crystal; space group; method; distance to the convex hull [meV atom⁻¹]; cohesive energy [eV per atom]; calculated density [g cm⁻³]
K₂ZnSiSe₄; Fddd, no. 70; r2SCAN+rVV10; 6; 3.44; 3.60